Simulation summary

Calculations on Cd3Hg2Te5 [R3m] with DFT (PBEsol) yield a bulk modulus of 42 GPa.